DFT results

Nb4MoSe9S in No. 160 by r2SCAN+rVV10 => elastic stiffness constant C11 158 GPa, elastic stiffness constant C12 54.2 GPa, elastic stiffness constant C13 11.0 GPa, elastic stiffness constant C33 46.1 GPa, elastic stiffness constant C44 12.3 GPa, elastic stiffness constant C14 -3.1 GPa
Li2CuH3 in C2/c by r2SCAN => energy above hull (E_hull) 14 meV/atom, cohesive energy 2.64 eV per atom, calculated density 2.55 g/cm³
V3Cr3Mn2 in No. 47 by r2SCAN => atomic volume 13.0 A^3/atom
Zr2IrGa2 in No. 128 by r2SCAN => Zr 4d orbital occupancy per atom 3.0, barycentre of the filled part of the Zr 4d band referenced to the Fermi energy -2.27 eV, Ir 5d orbital occupancy per atom 7.9, barycentre of the filled part of the Ir 5d band referenced to the Fermi energy -2.87 eV, Ga 4s orbital occupancy per atom 1.1, barycentre of the filled part of the Ga 4s band referenced to the Fermi energy -7.18 eV
Li2RuO4 in No. 91 by r2SCAN => NN Ru–O separation 1.80 Å, NN Li–O separation 1.95 Å
C16H12FNO5S in No. 2 by r2SCAN+rVV10 => S NQCC (absolute value) 16.0 MHz, highest ν_NQR(S) 8.06 MHz, F-site Vzz 27.5 ×10²¹ V/m², F quadrupolar asymmetry parameter ηQ 0.19
CoSF in No. 10 by r2SCAN => hole effective mass at 8° from [10−1] 1.1 mₑ, mh* (∥ b) 1.7 mₑ, hole effective mass at 6° from [101] 12 mₑ
Y2Mg3Cu in No. 166 by r2SCAN => volume-specific absorption cross-section σ_abs/V of a small sphere in H₂O (400–700 nm) 27 μm²/μm³, volume-specific absorption cross-section σ_abs/V of a small sphere in H₂O (700–1350 nm) 4.4 μm²/μm³
La2Y4Sb3N2 in No. 139 by r2SCAN+rVV10 => volume-specific absorption cross-section σ_abs/V of a small sphere in H₂O (400–700 nm) 11 μm²/μm³, volume-specific absorption cross-section σ_abs/V of a small sphere in H₂O (700–1350 nm) 11 μm²/μm³
Tl2InNpO6 in Fm-3m by HSE06 => computed bandgap 1.22 eV
CaSn3Se4 in No. 6 by r2SCAN+rVV10 => K0 40 GPa
ScZrTi2N4 in P2/m by r2SCAN => real part ε1 of the complex permittivity for 633 nm light -6.5, imaginary part of the dielectric function at 633 nm 2.8
Sr2CuAu3Ga4 in P-4m2 by r2SCAN => NN Au–Ga separation 2.55 Å, NN Cu–Ga separation 2.55 Å, NN Sr–Au separation 3.39 Å
TlPr(SeO4)2 in No. 148 by r2SCAN (remark: 4f levels left out) => energy above hull (E_hull) 0.0 meV/atom, calculated density 5.20 g/cm³, formation energy E_f calculated with spin–orbit coupling (SOC) -1.433 eV per atom
MnFe3 in No. 44 by r2SCAN => CIELAB lightness 78, CIE 1976 a* coordinate -1, color parameter b* 1, metric chroma C*ab 1
NiSc6Se5 in No. 12 by r2SCAN => electronic density of states at the Fermi level N(EF) 0.23 per eV per atom
Mg3In2Sn6 in P-1 by r2SCAN => 5s-projected local density of states at the Fermi level per eV per indium atom 0.15, 5p-projected local density of states at the Fermi level per eV per indium atom 0.34, 5s-projected local density of states at the Fermi level per eV per tin atom 0.085, 5p-projected local density of states at the Fermi level per eV per tin atom 0.43
CuAuAl2Se4 in No. 121 by r2SCAN => Al NQCC (absolute value) 2.92 MHz, highest ν_NQR(Al) 0.875 MHz, Se-site Vzz -11.9 ×10²¹ V/m², Se quadrupolar asymmetry parameter ηQ 0.67
BeSnP2 in I-42d by r2SCAN => me* (DOS) 0.79 mₑ, conduction band effective density of states Nc at 300 K 1.8e+19 per cm³, spacing of the two lowest CBs 0.12 eV, effective hole mass 0.36 mₑ, hole density-of-states effective mass 0.87 mₑ, effective density of states for holes at T = 300 K 2.1e+19 per cm³
CsTl3In2I6 in No. 12 by r2SCAN+rVV10 => NN Tl–I separation 3.40 Å, NN In–I separation 3.43 Å, NN Cs–I separation 3.66 Å
CsGd2Ag3Te5 in No. 63 by r2SCAN+rVV10 => Gd NQCC (absolute value) 152 MHz, highest ν_NQR(Gd) 78.4 MHz
BaHfSe3 in Cmcm by r2SCAN+rVV10 => average net Bader charge per Ba atom 1.49 e, average net Bader charge per Hf atom 2.08 e, average net Bader charge per Se atom -1.19 e
C13H13N3O3 in No. 2 by r2SCAN+rVV10 shifted to the HSE06 gap => refractive index in the long-wavelength limit 1.99, high-frequency relative permittivity 3.96, optical constant n at 589 nm 2.44, long-wavelength Δn 0.840, 589 nm birefringence 1.716, photon energy hν at the 1 per micron onset of direct absorption 2.02 eV
CaPdF4 in I-4m2 by r2SCAN => average net Bader charge per Ca atom 1.71 e, average net Bader charge per Pd atom 1.07 e, average net Bader charge per F atom -0.69 e